low-density a-InGaZnO₄ (ρ = 4.75 g/cm³), O atom (bonded to 1 In, 1 Ga and 1 Zn; 3.67 Å from the defect) at interstitial H (charge -1; as a hydroxyl; nearest metals Ga at 2.4 Å, Zn at 2.6 Å, In at 2.8 Å, Zn at 3.3 Å and Zn at 3.4 Å) / HSE06 on r2SCAN geometries (remark: such values missed their lab check; a learned potential made the glass; metals trap two of the electrons, and in HSE06 such forms are almost never as stable as charge +1; includes a lasting rearrangement of the glass) / ¹⁷O C_Q: 4.91 MHz